{"compound": "Al4Cu3Mn", "space_group": "P4/mmm", "method": "LDA", "remark": "doubtful: the run may have ended in a false, metastable or unconverged electronic or spin state", "DOS within ~0.2 eV of E_F [states/eV per atom]": 0.774, "largest on-site spin moment [Bohr magnetons]": 0.000}